{"formula": "Ag1 Sb1 Se1", "sg": "Pnma", "xc": "r2SCAN+rVV10", "compression modulus [GPa]": 47}
{"formula": "Cd1 Hg2 S1 Te2", "sg": "Cmc21", "xc": "r2SCAN+rVV10", "calculated density [g/cc]": 7.10, "energy above the convex hull of competing phases [meV atom⁻¹]": 56, "crystal binding energy relative to isolated atoms [eV atom⁻¹]": 2.13}
{"formula": "Sc2TiN2", "sg": "Immm", "xc": "r2SCAN", "compression modulus [GPa]": 166}
{"formula": "B2 K3 O6 Sc1", "sg": "Pnnm", "xc": "r2SCAN0", "remark": "without LO-TO splitting", "highest-frequency Γ mode without LO–TO splitting [cm-1]": 1375}
{"formula": "Ag1 Cu4 Zr1", "sg": "F-43m", "xc": "anisotropic Eliashberg theory in PBEsol", "critical temperature within the anisotropic Migdal–Eliashberg formalism [K]": 1.3}
{"formula": "La3 Pd4 Zn7", "sg": "C2/m", "xc": "r2SCAN, from the optical spectrum", "intraband plasma energy ħω_p [eV]": 3.56}
{"formula": "FeTa2O6", "sg": "P42/mnm", "xc": "HSE06", "remark": "without scattering by spins", "lattice contribution to the a-axis thermal conductivity at 300 K (HSE06 + BTE) [W m⁻¹ K⁻¹]": 6.19, "phononic thermal conductivity κ_ph parallel to the crystallographic b axis at 300 K from the BTE at the HSE06 level [W m⁻¹ K⁻¹]": 6.19, "BTE-predicted c-direction phonon thermal conductivity κ_ph at 300 K in HSE06 [W m⁻¹ K⁻¹]": 5.13, "orientation-averaged phonon thermal conductivity at 300 K excluding phonon-isotope scattering (BTE with the HSE06 hybrid functional) [W m⁻¹ K⁻¹]": 5.85, "κ_ph at 300 K along the most thermally conductive direction, from the BTE at the HSE06 level [W m⁻¹ K⁻¹]": 6.19}
{"formula": "lithium cobalt arsenate", "sg": "Pnma", "xc": "r2SCAN+U", "shear modulus G [GPa]": 48, "modulus of elasticity in tension [GPa]": 123}
{"formula": "tricalcium tungstate", "sg": "P21/c", "case": "(001) face", "xc": "r2SCAN", "surface energy per unit area [J/m^2]": 1.14}
{"formula": "Ca2 Fe1 O6 Sb1", "sg": "P21/m", "xc": "r2SCAN", "calculated density [g/cc]": 5.02, "energy above the convex hull of competing phases [meV atom⁻¹]": 17, "crystal binding energy relative to isolated atoms [eV atom⁻¹]": 5.22}
{"formula": "Ca3Bi4", "sg": "Cmcm", "xc": "r2SCAN", "ΔH_f [eV atom⁻¹]": -0.75}
{"formula": "Ag4 In1 Zn1", "sg": "C2/m", "xc": "r2SCAN", "total magnetic moment per atom [μB per atom]": 0.00}